First-principles data

Crystal  Space group  Method  Formation energy per atom [eV per atom]
monoclinic Rh3CrO6  Pc  r2SCAN  -1.27